Computed values

Calculations on a shorted capacitor of polar (Pca21) Hf0.5Zr0.5O2 (001) between RuAl(110) electrodes (8 cation planes thick, ordered alloy, CsCl-type RuAl strained to fit the film, abrupt single-domain model, polarization counted from cubic fluorite, with 1/2 O added for each outermost cation at its top interface, polarized toward the top interface) with PBEsol on r2SCAN+rVV10 geometries (remark: not checked against measurements) yield a Φn(top interface) − Φn(stoichiometric top interface) of -0.01 eV.
With LDA on r2SCAN+rVV10 geometries, we obtain for a shorted capacitor of polar (Pca21) Hf0.5Zr0.5O2 (001) between W(110) electrodes (8 cation planes thick, ordered alloy, bcc W strained to fit the film, abrupt single-domain model, polarization counted from cubic fluorite, with Hf in place of all the outermost cations at its top interface, polarized away from the top interface) (remark: not checked against measurements) a Φn(top interface) − Φn(stoichiometric top interface) of -0.07 eV.